Simulation summary

r²SCAN predicts that the (131) surface of orthorhombic BaSc3O5 (Cmcm) has an E_surf of 0.8 J m⁻².